Formula; Case; Theory; Remark; Result
(101)-oriented α-cristobalite SiO2 with 4.9 single surface silanol groups per square nanometer; etch step (*O)Si(CH3)3 + HF(g) + NH3(g) → *OH + NH3(g) + SiF(CH3)3(g) (HF breaking the last Si-O back bond, with NH3 as the proton's relay), A_cell = 1.63 nm²; r²SCAN+rVV10; "this method missed its lab check on barriers; a higher saddle may lie on the way; a lower path may exist; other bonds change too; the saddle covers only a later part of the step; the saddle covers only part of the step"; reverse barrier (from the adsorbed products) 0.88 eV
Si(111), with one H on each top Si atom; "etch step (*Si)2SiBr2 + Br(g) → (*Si)SiBr3 + *Si• (Br• breaking the Si-Si back bond; once the site has reacted with 1 HBr), 1.15 nm² cell"; RPBE//r²SCAN+rVV10; "r2SCAN+rVV10 missed its lab check on barriers; its electronic state is in doubt; semilocal DFT tends to lower or remove radicals' barriers; the path was followed in a higher electronic state; the saddle covers only a later part of the step; the saddle covers only part of the step"; reverse barrier 0.38 eV